DFT (PBEsol) gives the neutral point defect C_N (site 3 of 7) in Nb3Mo5CN7 (Pm) (32-atom supercell, referenced to the pure elements) an E_f of 1.07 eV.